{"compound": "CuSn3O4", "space_group": "P4mm", "method": "r²SCAN+rVV10", "calculated bandgap energy [eV]": 0.00}